Computed values

formula & symmetry & case & method & remark & principal component of A(¹⁷⁷Hf) with the smallest absolute value [MHz] & intermediate-magnitude principal value of the ¹⁷⁷Hf hyperfine tensor [MHz] & ¹⁷⁷Hf HFC principal value Aii (greatest in magnitude) [MHz] \\
\hline
monoclinic hafnia & P2_1/c & Ir_i, charge +2, spin 1/2, about Ci symmetry, nucleus: Hf with 7 O at 2.02 to 2.29 Å, 4.73 Å from the atom with the most spin, mean of 2 alike & HSE & hardly checked against measurements for such a metal; the isotropic part lacks core polarization & 7.14 & 7.33 & 11.4 \\